Calculated properties

According to DFT-PBE, Sr2CaCl6 (space group I4/mmm) has a V/N of 29.9 A^3/atom.
At the DFT (LDA) level, PdPtSe4O10 (space group P-1) shows a calculated lowest direct bandgap of 0.537 eV.
According to DFT (LDA), PbCdSeTe (space group R3m) (at 6 GPa) has a calculated band-gap energy of 0.00 eV.
According to DFT-PBE, TlGaSeTe (space group P4/mbm) has a hole eff. mass (directional harmonic avg.) of 0.633 m₀ and a total energy with respect to the Fmmm-ordered phase of -2.848 meV per atom.
According to DFT-PBEsol, a two-dimensional structure of VO2 has a total magnetic moment per atom of 0.20 μB per atom.
At the PBE0@PBE level, ordered Na0.5Li0.5TaO3 (space group R3) (+3% uniaxial strain along [1-100]) shows a calculated lowest direct bandgap of 5.769 eV.
At the RPBE level, In2Ge2O7 (space group Fd-3m) shows a calculated band-gap energy of 0.95 eV. In experiments on In2Ge2O7 (C2/m), the band gap is 4.43 eV.
According to DFT-PBE, MnFe4Pt2Ni3 (space group Pm) (-1% uniaxial strain along [010]) has a total magnetic moment per atom of 1.69 μB per atom.
At the DFT (r2SCAN) level, cubic Li3Bi (space group Fm-3m) shows an E_f of -0.65 eV/atom. As measured, it has a formation enthalpy of -224 kJ/mol (BiF3 type (D0_3), 298 K).
At the DFT-PBEsol level, CuMnSb (space group I-4m2) (+3% uniaxial strain along [110], other dimensions held) shows a mean nearest-neighbor separation of 2.616 Å, a distance from copper to the closest atom in its first coordination shell of 2.616 Å and a maximum first-shell Cu–neighbour separation r_max of 2.616 Å.
At the PET-OMat-S (machine-learned potential) level, TaNb2Ru9 (space group P-3m1) (-2.4% biaxial strain in the (10-10) plane, other dimensions held) shows a ΔE vs. the undeformed cell of 35.00 meV per atom and an average in-plane stress (σ_xx + σ_yy)/2 (tensile > 0) of -16.84 GPa.
According to DFT-PBE, ordered Ta0.5Nb0.5P (space group Imm2) (-1.2% biaxial strain in the (010) plane) has a V/N of 15.7 A^3/atom.
At the HSEsol level, Sr3O2Se (space group P-3m1) shows a calculated band-gap energy of 2.53 eV.
At the GLLB-SC level, a sheet of SrPbPBr shows a calculated band-gap energy of 2.60 eV.
According to HSE06@PBE, a two-dimensional structure of BiSbGa2Te6 (+1.5% biaxial strain in its plane) has a calculated lowest direct bandgap of 1.103 eV.
According to PET-OMAD-S+D3(BJ) (machine-learned potential), AlB5N3P3 (space group Cm) has a V/N of 11.7 A^3/atom.